Computed values

B1 LaBi, (100) facet
functional: DFT (PBE)
E_vac − EF: 3.75 eV

KNdBe4P4 (No. 164), (0001) facet
functional: DFT (r2SCAN)
surface energy: 0.64 J/m²

H3C–Si(NH)–O–Si(O)–OCH3 surface dimer at a strain of +2%
functional: DFT (PBE)
combined strain and steric hindrance energy: 1.16 eV per dimer
ionization potential (IP): 3.67 eV

RbPt2Ge2 (No. 139)
functional: DFT (r2SCAN)
net magnetic moment μ: 0.00 Bohr magnetons per atom

HfSiSe (No. 129)
functional: r²SCAN+rVV10
mass per unit volume: 8.74 g/cm^3
energy above the lowest-energy combination of other phases: -62 meV per atom
E_coh: 5.86 eV/atom
DOS at EF: 0.09 per eV per atom
experimental value: density = 8.65 g/cm³ (tetragonal, X-ray density)

Mg2AlTaO6 (No. 146)
functional: DFT (r2SCAN)
mass per unit volume: 5.83 g/cm^3
E_coh: 6.32 eV/atom

MgBrCl (P-3m1)
functional: r²SCAN+rVV10
net magnetic moment μ: 0.00 Bohr magnetons per atom

GdPdSb2 (P4/nmm), (110) surface
functional: RPBE
CH3 adsorption energy (RPBE): 0.84 eV
RPBE-calculated carbon adsorption energy ΔE_C*: 3.68 eV
RPBE adsorption energy of C relative to that of CH3: 2.84 eV

TlAsSe2 (No. 4)
functional: DFT (r2SCAN)
formation energy from the elements: -0.26 eV/atom

vacant triply coordinated oxygen site next to a single La atom in HfO2 with Δμ(O) set to −2 eV
functional: r²SCAN (Freysoldt)
relaxation energy (1st e⁻): 0.901 eV
optical depth of the first trapped electron: 2.58 eV
binding energy Eb: 1.16 eV

RbCu5S3 (No. 51)
functional: DFT (r2SCAN)
formation energy from the elements: -0.46 eV/atom

0.97 µm thick Ga3InP4 layer with a doping concentration of 1 × 10¹⁶ cm⁻³
functional: diode avalanche simulation with ionisation coefficients from HSE06-matched PBE bands and PBE phonons
breakdown voltage VB: 52.0 V

ScGeAsO6 (No. 149)
functional: NEVPT2
energy of the ⁴T2 crystal-field band of trivalent chromium: 1.48 eV
Cr³⁺ ⁴T1(F) band energy: 2.37 eV

Ba2Sb (No. 139), (110) facet
functional: RPBE
RPBE molecular adsorption energy of NH3: -0.58 eV

anatase-type SnO2, element: O, temperature: 1200, vacancies: 2
functional: PET-MAD, by classical dynamics
log₁₀ O-ion conductivity (or upper bound) at 1200 K with 2% O vacancies from MD with a universal interatomic potential: -1.23 S/cm

Sc4O4SeS (No. 59)
functional: r²SCAN+rVV10
net magnetic moment μ: 0.00 Bohr magnetons per atom